Calculated properties

Compound & Space group & Method & n-type dopability limit below the conduction-band minimum (CBM) [eV] & p-type Fermi level limit above E$_{v}$ [eV] \\
\hline
SrMg2N2 & P-3m1 & the study of doping limits (r2SCAN+rVV10, against HSE06's band edges) & 0.11 & 0.32 \\
orthorhombic lanthanum lutetium oxide & Pnma, orthorhombic & the study of doping limits (r2SCAN, against HSE06's band edges) & 1.07 & 0.68 \\